First-principles data

[HISS] NbW2Mo3 (space group Cmmm), (010) surface, 14.2 Å film: calculated band gap = 0.0 eV